First-principles data

Within rev-vdW-DF2//r²SCAN+rVV10, the reaction HCl(g) → Cl(surface) + 1/2 H2(g) on Cl/NiSi(010) (coverage 0.9 atoms nm⁻², clean starting surface, Pnma cell with b shortest) (periodic surface cell, 1.13 nm² in area) (remark: not checked against measurements; the starting surface has a lower form) is found to have an integral reaction energy at this coverage, averaged from zero coverage of -1.47 eV.
3C-SiC (F-43m) with As on 3.7% of the Si sites (1.8×10²¹ cm⁻³) (periodic array of neutral dopants, at the undoped r2SCAN lattice) was studied in r²SCAN (remark: the same calculation in HSE06 missed its lab check), where its spin-orbit-induced relative change in m*<sub>opt</sub> of the undoped host at equivalent rigid-band electron doping equals 0.0 %.
Within r²SCAN+rVV10, In-doped wurtzite AlN with In on 25% of cation sites (fully relaxed, single Al<sub>36</sub>In<sub>12</sub>N<sub>48</sub> SQS) is found to have a c-axis longitudinal acoustic velocity with piezoelectric stiffening of 8.98 km s⁻¹.
A silicon dopant on a hafnium site (SiHf) in o-HfO<sub>2</sub> [Pca2<sub>1</sub>] (charge -1, spin 1/2, about C1 symmetry, nucleus: O with 1 Si at 1.71 Å and 2 Hf at 2.11 to 2.23 Å, 1.71 Å from the atom with the most spin) was studied in r²SCAN on HSE06 geometries (remark: the electron may be partly the host's own), where its ¹⁷O C<sub>Q</sub> equals 3.17 MHz and its Voronoi spin population of the atom equals 0.047 electrons.
the aqueous cleavage of the Sn-O bond of Sn(OH)3-OZn(OH)(H2O)2 (a cluster model of an oxide of In, Ga, Zn or Sn, such as IGZO or ITO) by HF with H3O⁺ (pathway with the new ligand coordinating to the metal first, 3 additional explicit waters, preformed etchant complex at 1 mol/L) was studied in B3LYP-D4/C-PCM (remark: this method missed its lab check; the metal has fewer neighbors than in many solids, so may react far more easily than its film; the metal may hold too few waters; ωB97M-V's barriers on metals are below measured ones; forms with a further bridge, which can be much lower, were left out), where its free energy rise between the two structures that determine the ωB97M-V barrier (25 °C) equals 31.8 kJ mol⁻¹.
Within r²SCAN + SOC + Boltzmann transport with a constant mean free path, rhombohedral NaSnS<sub>2</sub> [R-3m] (crystal structure from r2SCAN) (remark: not checked against measurements; the lattice has imaginary phonons at 295 K in one or more functionals) is found to have an orbital contribution to the transverse MR ratio (3-axis avg., B·λ = 100 T·nm) of 0.30 %, an orbital contribution to the transverse MR ratio (3-axis avg., B·λ = 1000 T·nm) of 18 %, an orbital contribution to the longitudinal magnetoresistance at Bλ = 100 T nm, averaged over x, y and z of 0.22 % and an orbital contribution to the longitudinal magnetoresistance at Bλ = 1000 T nm, averaged over x, y and z of 11 %.
Within HSE06 on r²SCAN geometries, an In atom (neighbours O at 2.05, 2.11, 2.13 and 2.29 Å; nearest metal Ga at 2.90 Å; 4.99 Å from the defect) with the most spin in its sphere at an O vacancy (charge +1; the missing O was bonded to 2 Ga and 1 Zn; nearest metals Zn at 2.0 Å, Ga at 2.3 Å, Ga at 2.4 Å, Ga at 3.0 Å and In at 3.4 Å) in amorphous In-Ga-Zn oxide (In:Ga:Zn = 1:3:2) (remark: not checked against measurements; a learned potential made the glass; this method's Ga and In couplings were 30 to 70% too small in two measured radicals; the isotropic part lacks core polarization; this form is never the stable one in HSE06) is found to have a ¹¹⁵In isotropic hyperfine coupling constant of 2685 MHz, a smallest-magnitude principal value of the ¹¹⁵In hyperfine tensor of 2623 MHz, a ¹¹⁵In hyperfine coupling tensor principal component (intermediate in magnitude) of 2629 MHz and an A<sub>max</sub>(¹¹⁵In) (hyperfine principal value of largest magnitude) of 2803 MHz.
Within ωB97M-V//ωB97X-D3(BJ), the gas-phase bond fission of C<sub>5</sub>F<sub>12</sub> yielding CF<sub>3</sub>CF<sub>2</sub>CFCF<sub>2</sub>CF<sub>3</sub> + F (parent molecule: perfluoropentane) (remark: not checked against measurements) is found to have a BDE at 0 K of 4.84 eV.
Hf(NEtMe)4 adsorbed on 4H-SiC(0001), with one H on each top Si atom (0.64 intact molecules per nm²) was studied in ωB97M-V//r²SCAN+rVV10 (remark: not checked against measurements), where its adsorption energy E<sub>ads</sub> (negative = exothermic) equals -0.78 eV.
GeS(g) + e⁻ → Ge(g) + S⁻(g) was studied in CCSD(T)//ωB97X-D3(BJ) (remark: not checked against measurements; an atom's spin-orbit lowering may be too small), where its 0 K thermochemical threshold energy equals 3.56 eV.
Within HISS, interstitial H in amorphous InGaZnO4 of low density (5.53 g/cm³) (168-atom sample no. 1, Fermi level at the conduction band minimum, against ½H2) (remark: a learned potential made the glass; the activation energy is too high, to judge by measurements; the highest saddle's energy is only estimated) is found to have an E<sub>f</sub> + E<sub>m</sub> (lowest formation energy, long-range migration barrier), q = +1 of 0.71 eV.
the gas-phase ion-pair formation e⁻ + RhMe(CO)2 → Rh(CO)2⁺ + CH3⁻ + e⁻ was studied in ωB97M-V//ωB97X-D3(BJ) (remark: not checked against measurements; a ground state's spin is unsure), where its 0 K thermochemical threshold energy equals 9.88 eV.
Within r²SCAN on HSE06 geometries, Al on Si's site next to interstitial O in beta-Si3N4 [P63/m] (charge 0, spin 1/2, about C1 symmetry) is found to have a spin population summed over all Al atoms of 0.00 electrons, a spin population summed over all N atoms of 0.57 electrons, a spin population summed over all O atoms of 0.42 electrons and a spin population summed over all Si atoms of 0.01 electrons.
the silicon–gold neutral-atom pair in isolation (positive sign corresponds to δ+ on Au, lowest electronic state obtained) was studied in scalar-relativistic r²SCAN, where its dipole moment μ at an interatomic distance of 0.6 Å equals 1.44 D, its dipole moment μ at an interatomic distance of 0.7 Å equals 2.55 D, its dipole moment μ at an interatomic distance of 0.8 Å equals 2.91 D, its dipole moment μ at an interatomic distance of 0.9 Å equals 0.60 D, its dipole moment μ at an interatomic distance of 1 Å equals 0.24 D and its dipole moment μ at an interatomic distance of 1.1 Å equals 0.04 D.
Within r²SCAN+rVV10, the reaction SiMe3(NMe2) → C5H14NSi* + H* (by C-H scission; SiMe3(NMe2) = (dimethylamino)trimethylsilane) on bare C54 TiSi<sub>2</sub>(001) surface (1.57 nm² of surface per supercell) (remark: the slab has a lower form) is found to have a C–H separation at the saddle point for the bond that breaks of 1.56 Å, a minimum possible magnitude of the transition state's imaginary frequency of 852 cm-1 and a ZPE correction to the transition-state energy, relative to the separated reactants of -0.11 eV.
Within r²SCAN+rVV10, Y-doped wurtzite AlN with Y on 16.7% of cation sites ((0001)-oriented film at -1% biaxial strain, single Al<sub>40</sub>Y<sub>8</sub>N<sub>48</sub> special quasirandom structure) (remark: this method missed its lab check) is found to have an electromechanical coupling factor kt² of 7.7 %.